Computed values

* InGaN2 (Cm): DFT (PBE) electron effective mass m* 0.05 mₑ
* K3HI2 (P4/mmm), on the lattice of Rb3HI2: PBE+D3(BJ) electron effective mass m* 0.47 mₑ
* natrite (soda ash), +1.5% biaxial strain parallel to (001): DFT-LDA electron effective mass m* 0.62 mₑ
* PbCdTe2 (R3m, no. 160): DFT (PBE) (remark: doubtful) electron effective mass m* 0.21 mₑ
* M'-yttrium orthotantalate (P2/c, no. 13), uniaxially strained by -1% along [010]: DFT (PBE) (remark: doubtful: the k-points may have missed a band edge, or a crossing of bands) electron effective mass m* 1.80 mₑ
* TiSiC2 (P63mc, no. 186), +1.6% biaxial strain parallel to (11-20): SCAN electron effective mass m* 0.69 mₑ
* In2GaAlN4 (Pm, no. 6): DFT (PBE) electron effective mass m* 0.09 mₑ
* InAl3As4 (P-43m): RPBE electron effective mass m* 0.09 mₑ
* sillimanite (Al2SiO5) (Pnma), +0.8% biaxial strain in the (100) plane: DFT (PBEsol) electron effective mass m* 0.41 mₑ
* Pb6HgZnTe8 (P2/m): DFT (PBE) electron effective mass m* 0.14 mₑ
* Si5GeN8 (Pm, no. 6), -1.6% biaxial strain parallel to (100): AM05 electron effective mass m* 0.76 mₑ
* Sc3Ga2AlN6 (Cm, no. 8), +0.8% biaxial strain parallel to (100): DFT (PBE) electron effective mass m* 0.32 mₑ
* lanthanum lutetium oxide (C2/m, no. 12), ε = +2% along [100], all other strain components zero: r2SCAN meta-GGA electron effective mass m* 1.28 mₑ
* B3PAsSb (P3m1, no. 156): PBEsol+D3(BJ) electron effective mass m* 0.31 mₑ
* CsTlHBr (P4mm, no. 99): PBE+rVV10L electron effective mass m* 0.38 mₑ
* NaLuHf2O6 (Pmm2, no. 25): DFT (PBEsol) electron effective mass m* 0.43 mₑ
* InGa2Al2P5 (Imm2, no. 44): vdW-DF-cx electron effective mass m* 0.35 mₑ
* Ga2AlN3 (C2/m, no. 12): r2SCAN meta-GGA electron effective mass m* 0.25 mₑ
* CdPbSe2 (R-3m, no. 166): WC (remark: doubtful: the gap is so narrow that the bands may be inverted) electron effective mass m* 0.19 mₑ
* KYTi2O6 (I-42m, no. 121): AM05 electron effective mass m* 1.12 mₑ
* PbGeSi2O8 (C2/m, no. 12): DFT (PBEsol) electron effective mass m* 0.26 mₑ
* W3MoS6Te2 (Pm, no. 6), +0.75% biaxial strain parallel to (001): r2SCAN+D3(BJ) electron effective mass m* 0.67 mₑ
* AlB3N3P (Pmm2, no. 25), under 1.5 GPa: DFT-LDA electron effective mass m* 0.41 mₑ
* SnSiO4 (C2/m, no. 12), +2% biaxial strain parallel to (100): DFT-LDA electron effective mass m* 0.53 mₑ
* InAlBN3 (P3m1, no. 156): r2SCAN+rVV10 electron effective mass m* 0.28 mₑ
* tin(IV) sulfide (I-42d, no. 122): DFT (PBEsol) electron effective mass m* 0.29 mₑ
* Sn2GeSiO8 (I-4, no. 82): vdW-DF-cx electron effective mass m* 0.20 mₑ
* Ba2HgB2O6 (R-3m), at 2.5 GPa: DFT (PBE) electron effective mass m* 0.40 mₑ
* Ruddlesden-Popper Sr2ZrO4, under 8 GPa: rVV10 (remark: doubtful) electron effective mass m* 0.51 mₑ
* PbCdS2 (P3m1, no. 156), under 3 GPa: DFT (PBE) electron effective mass m* 0.40 mₑ
* Ga2Al3As5 (R3m, no. 160), in the In2Al3As5 lattice: rSCAN electron effective mass m* 0.07 mₑ
* Sr2HfTiO6 (P4/mmm, no. 123), +1.5% biaxial strain parallel to (110): DFT (PBEsol) electron effective mass m* 0.65 mₑ